Calculated properties

Formula & System & Method & Remark & log10(k_des/s⁻¹) at 200 °C & log10(k_des/s⁻¹) at 300 °C & log10(k_des/s⁻¹) at 400 °C \\
\hline
CH3C(CH2)CH3 adsorbed on Al-terminated D023-ZrAl3(110) & - & detailed balance with unit sticking on optB88-vdW//rev-vdW-DF2 & the same calculation in rev-vdW-DF2 missed its lab check on binding energies & 7.7 & 9.4 & 10.6 \\
Hf(N(CH3)2)3Cp adsorbed on Si-terminated HfSi(210) (axes b < c < a) & - & detailed balance with unit sticking on r2SCAN+rVV10//rev-vdW-DF2 & the same calculation in rev-vdW-DF2 missed its lab check on binding energies & 2.3 & 5.5 & 7.7 \\
Al(C2H5)2(dmap) adsorbed on Al-terminated Ni2Al3(10-11) & dmap: 1-dimethylamino-2-propoxide & detailed balance with unit sticking on optB88-vdW//rev-vdW-DF2 & the same calculation in rev-vdW-DF2 missed its lab check on binding energies & -2.9 & 0.8 & 3.4 \\
adsorbed Al(CH₃)ClF on Al/Ru-terminated RuAl(110) & - & detailed balance with unit sticking on rev-vdW-DF2 & this method missed its lab check on binding energies & -2.6 & 0.9 & 3.3 \\
AlCl₂I adsorbate on NiAl(100), Al-terminated & - & detailed balance with unit sticking on optB88-vdW//rev-vdW-DF2 & the same calculation in rev-vdW-DF2 missed its lab check on binding energies; some starts fell apart, so it may be short-lived & -13.8 & -8.4 & -4.7 \\
N2H4 adsorbed on Rh(100) & - & detailed balance with unit sticking on RPBE//rev-vdW-DF2 & the same calculation in rev-vdW-DF2 missed its lab check on binding energies & 9.9 & 11.1 & 11.9 \\
SiH3OC(CH3)(CHC(CH3)(O)) adsorbed on Ni/Si-terminated NiSi(010) (axes b < a < c) & - & detailed balance with unit sticking on r2SCAN+rVV10//rev-vdW-DF2 & the same calculation in rev-vdW-DF2 missed its lab check on binding energies; a lower, chelated state may have been missed & -18.7 & -11.6 & -6.7 \\
SiH₃Br adsorbate on a Mo/Si-terminated (110) slab of tetragonal MoSi₂ & - & detailed balance with unit sticking on RPBE//rev-vdW-DF2 & the same calculation in rev-vdW-DF2 missed its lab check on binding energies & 7.6 & 9.1 & 10.1 \\
Hhfac adsorbed on Al/Cu-terminated η2-CuAl(001) (axes b < c < a) & Hhfac: hexafluoroacetylacetone (enol) & detailed balance with unit sticking on RPBE//rev-vdW-DF2 & the same calculation in rev-vdW-DF2 missed its lab check on binding energies & 3.7 & 6.4 & 8.2 \\
HfCpCl3 adsorbed on Hf/N-terminated HfN(100) & - & detailed balance with unit sticking on rev-vdW-DF2 & this method missed its lab check on binding energies & -17.2 & -10.9 & -6.5 \\